DFT results

r²SCAN+rVV10 predicts that the (110) surface of ZrNi5Al4 (space group P4/mmm) (8.2 Å film) has a near-Fermi-level density of states (DOS, window half-width ≈ 0.2 eV) of 0.613 states/eV per atom.
SOGGA gives the (010) surface plane of cesium oxide (CsO$_{3}$) (space group P2$_{1}$/c, monoclinic) (thickness t = 9.0 Å) (remark: doubtful: the cell's symmetry or starting geometry may have kept it from a lower structure) a near-Fermi-level density of states (DOS, window half-width ≈ 0.2 eV) of 0.666 states/eV per atom.
DFT-LDA predicts that the (010) surface of LiAg3Ru2O6 (space group C2/m) (4.4 Å film) has a near-Fermi-level density of states (DOS, window half-width ≈ 0.2 eV) of 0.501 states/eV per atom, a spin polarization near the Fermi level of -17.41 % and a max. atomic spin moment m$_{s}$ of 0.140 μB.
DFT (PBEsol) predicts that Ni4CuSn (space group C2/m) has a near-Fermi-level density of states (DOS, window half-width ≈ 0.2 eV) of 0.823 states/eV per atom.
r²SCAN+rVV10 gives the (110) surface plane of HfCoNiGa intermetallic (space group F$\bar{4}$3m, cubic) (thickness t = 6.3 Å) a near-Fermi-level density of states (DOS, window half-width ≈ 0.2 eV) of 0.403 states/eV per atom, a spin polarization near the Fermi level of -3.23 % and a max. atomic spin moment m$_{s}$ of 1.464 μB.
WC predicts that the (110) surface plane of Ti$_{3}$Ni$_{5}$ intermetallic (space group P4/mmm, tetragonal) (thickness t = 4.3 Å) has a near-Fermi-level density of states (DOS, window half-width ≈ 0.2 eV) of 0.936 states/eV per atom.
DFT-LDA gives the (0001) surface plane of La$_{2}$Pd$_{6}$Al intermetallic (space group R$\bar{3}$m, rhombohedral) (thickness t = 11.6 Å) a near-Fermi-level density of states (DOS, window half-width ≈ 0.2 eV) of 0.349 states/eV per atom.
DFT (r2SCAN) gives AgMnSe2 (space group P-3m1) a near-Fermi-level density of states (DOS, window half-width ≈ 0.2 eV) of 0.358 states/eV per atom, an average Fermi velocity of 3.980 10⁵ m/s, a spin polarization near the Fermi level of 99.31 % and a max. atomic spin moment m$_{s}$ of 4.167 μB.
r²SCAN+SOC predicts that the (110) surface plane of Fe$_{4}$ZnGa intermetallic (space group C2/m, monoclinic) (thickness t = 7.0 Å) has a near-Fermi-level density of states (DOS, window half-width ≈ 0.2 eV) of 0.569 states/eV per atom, a max. atomic spin moment m$_{s}$ of 2.705 μB and a largest single-atom μ$_{orb}$ (magnitude) of 0.047 μB.
hybrid DFT (HSE06) predicts that Ta$_{2}$MoFe intermetallic (space group Fm$\bar{3}$m, cubic) has a near-Fermi-level density of states (DOS, window half-width ≈ 0.2 eV) of 0.237 states/eV per atom.
hybrid DFT (HSE06) gives the (001) surface plane of TiPd$_{2}$ intermetallic (space group I4/mmm, tetragonal) (thickness t = 17.2 Å) a near-Fermi-level density of states (DOS, window half-width ≈ 0.2 eV) of 0.608 states/eV per atom.
hybrid DFT (HSE06) gives MoIr5Al4 (space group P4/mmm) a near-Fermi-level density of states (DOS, window half-width ≈ 0.2 eV) of 0.128 states/eV per atom.
hybrid DFT (HSE06) gives a (111) thin film of NbW intermetallic (about 7 Å thick, with tantalum in place of the outermost niobium) a near-Fermi-level density of states (DOS, window half-width ≈ 0.2 eV) of 1.006 states/eV per atom.
WC predicts that the (001) surface plane of La$_{2}$NiAgZn intermetallic (space group P2$_{1}$/m, monoclinic) (thickness t = 6.9 Å) has a near-Fermi-level density of states (DOS, window half-width ≈ 0.2 eV) of 0.870 states/eV per atom.
DFT (r2SCAN) gives the (001) surface of Ti6CN2 (space group P42/mnm) (13.7 Å film) a near-Fermi-level density of states (DOS, window half-width ≈ 0.2 eV) of 0.681 states/eV per atom.
DFT (PBEsol) gives the (100) surface of PrPd2Si2 (space group I4/mmm) (4.1 Å film) (remark: not the ground state) a near-Fermi-level density of states (DOS, window half-width ≈ 0.2 eV) of 2.134 states/eV per atom, a spin polarization near the Fermi level of 57.57 % and a max. atomic spin moment m$_{s}$ of 2.112 μB.